1. In2Al2S5O [C2]: PBEsol ΔEf -0.99 eV atom⁻¹
2. PdAu2AgCu2Sn2 [Pm]: PET-OMAD-S (machine-learned potential) ΔEf -0.14 eV atom⁻¹